Calculated properties

* BaMnCO3F2 (P63/m), Sr substituting for Ba, 1 in 6: r²SCAN+rVV10 net spin moment of the cell 30 μB, largest spin moment on one atom 4.297 μB
* ZrS3 (P21/m, monoclinic), Bi incorporated on the Zr sublattice, 1 in every 8 substituted: r²SCAN+D3(BJ) net spin moment of the cell 0.999 μB, largest spin moment on one atom 0.137 μB
* Li3PS4 (Pmn21, orthorhombic), Cl incorporated on the S sublattice (site 1 of 3), 1 in every 16 substituted: PBEsol+D3(BJ) net spin moment of the cell 1 μB, largest spin moment on one atom 0.222 μB
* melilite-type Ba2CoSi2O7, Sr incorporated on the Ba sublattice, Sr doping level: 25%: r²SCAN net spin moment of the cell 6 μB, largest spin moment on one atom 2.560 μB